{"formula": "tetragonal ordered CdSe0.5S0.5", "sg": "P-4m2", "xc": "Stillinger-Weber (force field)", "energy of mixing from CdS and CdSe in the F-43m structure [meV/atom]": 5.056}
{"formula": "cubic ordered CdSe0.25S0.75", "sg": "P-43m", "xc": "Stillinger-Weber (force field)", "energy of mixing from CdS and CdSe in the F-43m structure [meV/atom]": 4.061}
{"formula": "Cd4Se3S", "sg": "P-43m", "xc": "PET-OMat-S+D3(BJ) (machine-learned potential)", "energy of mixing from CdS and CdSe in the F-43m structure [meV/atom]": 3.610}